Calculated properties

ordered Hf0.5Ti0.5C [R-3m, #166] by PBE → electronic density of states near the Fermi level (within about 0.2 eV) 0.148 states/eV per atom
PdPt3GeSi3 [Pm, #6], +1.5% equibiaxial strain in (100) by PBEsol → electronic density of states near the Fermi level (within about 0.2 eV) 0.266 states/eV per atom, total energy per atom referenced to zero strain 5.497 meV atom⁻¹, direction-averaged in-plane stress σ_ip (positive for tension) 3.874 GPa
InPd6Au [P4/mmm] by r2SCAN → electronic density of states near the Fermi level (within about 0.2 eV) 0.872 states/eV per atom
VSe [P63mc] by PBE → electronic density of states near the Fermi level (within about 0.2 eV) 0.656 states/eV per atom, Fermi-surface average of v_F 2.787 10⁵ m/s, spin polarization P close to the Fermi level 88.29 %, largest on-site spin moment 2.416 Bohr magnetons
NiCo2Si6 [P-3m1, #164], under 16 GPa by LDA → electronic density of states near the Fermi level (within about 0.2 eV) 0.204 states/eV per atom
Pd2PtZrSi4 [Pm, #6], under 8 GPa by r2SCAN → electronic density of states near the Fermi level (within about 0.2 eV) 0.273 states/eV per atom
GaInSbCl [P3m1, #156], under 1 GPa by rev-vdW-DF2 → electronic density of states near the Fermi level (within about 0.2 eV) 0.310 states/eV per atom
Ni3Pt3GeSi2 [I-4m2, #119], +0.75% equibiaxial strain in (001) by PBE → electronic density of states near the Fermi level (within about 0.2 eV) 0.340 states/eV per atom, total energy per atom referenced to zero strain 1.275 meV atom⁻¹, direction-averaged in-plane stress σ_ip (positive for tension) 1.683 GPa
W2CSi [R-3m] by r2SCAN → electronic density of states near the Fermi level (within about 0.2 eV) 0.513 states/eV per atom, Fermi-surface average of v_F 5.267 10⁵ m/s
Se [Pm-3m, #221], +3.6% equibiaxial strain in (001) by PBEsol → electronic density of states near the Fermi level (within about 0.2 eV) 0.538 states/eV per atom, direction-averaged in-plane stress σ_ip (positive for tension) 5.045 GPa
Al2CuNi [P4/mmm, #123], +1% equibiaxial strain in (001) by TPSS → electronic density of states near the Fermi level (within about 0.2 eV) 0.251 states/eV per atom
TiWS3Se [P3m1, #156], lattice parameters set to WSnS3Se values by PBE → electronic density of states near the Fermi level (within about 0.2 eV) 0.372 states/eV per atom
MoTa2 [P-3m1], on the lattice of NbTa2 by PBEsol → electronic density of states near the Fermi level (within about 0.2 eV) 1.005 states/eV per atom
Mo3Ir [Pmm2] by revPBE → electronic density of states near the Fermi level (within about 0.2 eV) 1.060 states/eV per atom
CuSbS2 [R3m, #160], lattice parameters set to CuSbSe2 values by LDA → electronic density of states near the Fermi level (within about 0.2 eV) 0.381 states/eV per atom, Fermi-surface average of v_F 3.459 10⁵ m/s
PbBi2La [P4/mmm, #123] by WC → electronic density of states near the Fermi level (within about 0.2 eV) 0.609 states/eV per atom, Fermi-surface average of v_F 6.518 10⁵ m/s
PbCaH4 [P-6m2, #187] by LDA → electronic density of states near the Fermi level (within about 0.2 eV) 0.059 states/eV per atom
BAlAs2 [P-3m1] by PBEsol → electronic density of states near the Fermi level (within about 0.2 eV) 0.424 states/eV per atom, Fermi-surface average of v_F 8.676 10⁵ m/s
RuCo2Si [Fm-3m, #225] by PBE → electronic density of states near the Fermi level (within about 0.2 eV) 1.115 states/eV per atom, Fermi-surface average of v_F 2.647 10⁵ m/s, spin polarization P close to the Fermi level -51.40 %, largest on-site spin moment 1.465 Bohr magnetons
FeB-type HfSi [Pnma], +4.5% shear strain between [001] and [010] by LDA (VWN) → electronic density of states near the Fermi level (within about 0.2 eV) 0.225 states/eV per atom
rhombohedral Ni3S2, +3% equibiaxial strain in (0001) by LDA (VWN) → electronic density of states near the Fermi level (within about 0.2 eV) 0.440 states/eV per atom
AgPd3 [Cmmm, #65] by PBE → electronic density of states near the Fermi level (within about 0.2 eV) 1.083 states/eV per atom, Fermi-surface average of v_F 3.407 10⁵ m/s
GaPtMg2 [F-43m, #216], lattice parameters set to Li2PtGa values by LDA → electronic density of states near the Fermi level (within about 0.2 eV) 0.229 states/eV per atom, Fermi-surface average of v_F 10.49 10⁵ m/s
Ta [Fm-3m, #225] by PBEsol → electronic density of states near the Fermi level (within about 0.2 eV) 1.208 states/eV per atom, Fermi-surface average of v_F 5.712 10⁵ m/s, ΔE vs. BCC 265.7 meV atom⁻¹
ReMoS2Se2 [P3m1, #156] by PBEsol → electronic density of states near the Fermi level (within about 0.2 eV) 0.493 states/eV per atom
Fe2CoPt2 [I4mm] by PBEsol → electronic density of states near the Fermi level (within about 0.2 eV) 0.789 states/eV per atom, spin polarization P close to the Fermi level -48.42 %, largest on-site spin moment 2.936 Bohr magnetons
Sn2Co3PtSi2 [Pm, #6] by PBEsol → electronic density of states near the Fermi level (within about 0.2 eV) 0.610 states/eV per atom
Li6CSe [P-6m2, #187] by r2SCAN → electronic density of states near the Fermi level (within about 0.2 eV) 0.083 states/eV per atom
ReMoSe4 [P-6m2, #187] by r2SCAN+rVV10 → electronic density of states near the Fermi level (within about 0.2 eV) 0.548 states/eV per atom
Hf2SC [P63/mmc], on the lattice of Nb2SC by PBEsol → electronic density of states near the Fermi level (within about 0.2 eV) 0.159 states/eV per atom
Pt3SeS5 [P3m1, #156], +3% equibiaxial strain in (0001) by PBE (remark: doubtful) → electronic density of states near the Fermi level (within about 0.2 eV) 0.104 states/eV per atom
AuHf2 [I4/mmm, #139] by PBE → electronic density of states near the Fermi level (within about 0.2 eV) 0.355 states/eV per atom, Fermi-surface average of v_F 4.968 10⁵ m/s